Simulation summary

r²SCAN gives Ag1 Ga2 In4 (Cc) a 4d orbital population per Ag atom (occupied states) of 9.7, an Ag 4d-band center vs. E_F (occupied states) of -5.61 eV, a 5s orbital population per In atom (occupied states) of 1.3, an In 5s-band center vs. E_F (occupied states) of -4.88 eV, a 5p orbital population per In atom (occupied states) of 1.7 and an In 5p-band center vs. E_F (occupied states) of -3.31 eV.
r²SCAN gives LaCo2Zn5 (Immm) a 5d orbital population per La atom (occupied states) of 2.8, a La 5d-band center vs. E_F (occupied states) of -2.05 eV, a 4f orbital population per La atom (occupied states) of 0.2, a La 4f-band center vs. E_F (occupied states) of -1.41 eV, a 3d orbital population per Co atom (occupied states) of 8.0 and a Co 3d-band center vs. E_F (occupied states) of -2.00 eV.
r²SCAN+rVV10 predicts that C12H14N2O5 (P-1) has a 2p orbital population per C atom (occupied states) of 2.6, a barycentre of the filled part of the C 2p band referenced to the valence band edge E_v of -5.22 eV, a 1s orbital population per H atom (occupied states) of 0.6, a barycentre of the filled part of the H 1s band referenced to the valence band edge E_v of -5.69 eV, a 2p orbital population per O atom (occupied states) of 4.8 and a barycentre of the filled part of the O 2p band referenced to the valence band edge E_v of -3.36 eV.
r²SCAN predicts that zircon-type LuPO4 (I41/amd) has a 2p orbital population per O atom (occupied states) of 5.0 and a barycentre of the filled part of the O 2p band referenced to the valence band edge E_v of -2.71 eV.
r²SCAN gives CoNi2InB (P4/mmm) a 5p orbital population per In atom (occupied states) of 2.3, an In 5p-band center vs. E_F (occupied states) of -3.84 eV, a 2p orbital population per B atom (occupied states) of 2.8 and a B 2p-band center vs. E_F (occupied states) of -4.70 eV.
r²SCAN+U gives Np3 O12 Rb2 Zr1 (R-3m) a 4p orbital population per Rb atom (occupied states) of 6.0, a barycentre of the filled part of the Rb 4p band referenced to the valence band edge E_v of -9.44 eV, a 6d orbital population per Np atom (occupied states) of 1.6, a barycentre of the filled part of the Np 6d band referenced to the valence band edge E_v of -3.09 eV, a 5f orbital population per Np atom (occupied states) of 3.5 and a barycentre of the filled part of the Np 5f band referenced to the valence band edge E_v of -1.31 eV.
r²SCAN predicts that yttrium fluoride (P63cm) has a 4d orbital population per Y atom (occupied states) of 0.9, a barycentre of the filled part of the Y 4d band referenced to the valence band edge E_v of -2.60 eV, a 2p orbital population per F atom (occupied states) of 5.6 and a barycentre of the filled part of the F 2p band referenced to the valence band edge E_v of -1.70 eV.
r²SCAN+rVV10 gives Ba1 Br5 Cs2 In1 (Cmc21) a 5p orbital population per In atom (occupied states) of 0.9, a 4p orbital population per Br atom (occupied states) of 5.7 and a barycentre of the filled part of the Br 4p band referenced to the valence band edge E_v of -2.49 eV.
r²SCAN predicts that SrPdCu2Ga (Imm2) has a 4d orbital population per Pd atom (occupied states) of 9.5, a Pd 4d-band center vs. E_F (occupied states) of -3.20 eV, a 3d orbital population per Cu atom (occupied states) of 9.8, a Cu 3d-band center vs. E_F (occupied states) of -2.94 eV, a 4s orbital population per Ga atom (occupied states) of 1.4 and a Ga 4s-band center vs. E_F (occupied states) of -6.65 eV.
r²SCAN+rVV10 gives C18H17N3S2 (P21) a 2p orbital population per C atom (occupied states) of 2.8, a barycentre of the filled part of the C 2p band referenced to the valence band edge E_v of -5.19 eV, a 1s orbital population per H atom (occupied states) of 0.7, a barycentre of the filled part of the H 1s band referenced to the valence band edge E_v of -6.19 eV, a 2p orbital population per N atom (occupied states) of 3.2 and a barycentre of the filled part of the N 2p band referenced to the valence band edge E_v of -5.85 eV.
r²SCAN gives B2 C5 Pr5 (P4/ncc) a 5d orbital population per Pr atom (occupied states) of 1.9, a 2p orbital population per B atom (occupied states) of 2.3, a 2p orbital population per C atom (occupied states) of 3.3 and a C 2p-band center vs. E_F (occupied states) of -2.65 eV.
r²SCAN+rVV10 predicts that C13H10N2O4 (P-1) has a 2p orbital population per N atom (occupied states) of 1.9 and a barycentre of the filled part of the N 2p band referenced to the valence band edge E_v of -7.58 eV.
r²SCAN+U+rVV10 gives Co1 O4 Te1 (P2/m) a 3d orbital population per Co atom (occupied states) of 7.2, a barycentre of the filled part of the Co 3d band referenced to the valence band edge E_v of -2.67 eV, a 5s orbital population per Te atom (occupied states) of 0.8, a barycentre of the filled part of the Te 5s band referenced to the valence band edge E_v of -10.64 eV, a 5p orbital population per Te atom (occupied states) of 1.3 and a barycentre of the filled part of the Te 5p band referenced to the valence band edge E_v of -6.51 eV.
r²SCAN gives SmCo2In (Pmma) a 5d orbital population per Sm atom (occupied states) of 2.4, a Sm 5d-band center vs. E_F (occupied states) of -2.36 eV, a 3d orbital population per Co atom (occupied states) of 7.7, a Co 3d-band center vs. E_F (occupied states) of -2.74 eV, a 5s orbital population per In atom (occupied states) of 1.2 and an In 5s-band center vs. E_F (occupied states) of -6.05 eV.
r²SCAN predicts that CsTl2Sc3F12 (R-3m) has a 5p orbital population per Cs atom (occupied states) of 5.9, a barycentre of the filled part of the Cs 5p band referenced to the valence band edge E_v of -4.99 eV, a 6s orbital population per Tl atom (occupied states) of 1.9, a barycentre of the filled part of the Tl 6s band referenced to the valence band edge E_v of -1.40 eV, a 6p orbital population per Tl atom (occupied states) of 0.4 and a barycentre of the filled part of the Tl 6p band referenced to the valence band edge E_v of -1.91 eV.
r²SCAN gives Bi2 In1 Zr4 (I-42d) a 4d orbital population per Zr atom (occupied states) of 3.1, a Zr 4d-band center vs. E_F (occupied states) of -1.70 eV, a 5s orbital population per In atom (occupied states) of 1.2, an In 5s-band center vs. E_F (occupied states) of -5.99 eV, a 5p orbital population per In atom (occupied states) of 2.5 and an In 5p-band center vs. E_F (occupied states) of -1.98 eV.